{"compound": "NbPt2", "space_group": "Immm", "system": "(001) surface, ending in Pt over Nb", "method": "DFT-r2SCAN", "average surface stress (f_xx + f_yy)/2 (positive in tension) [N/m]": 2.9}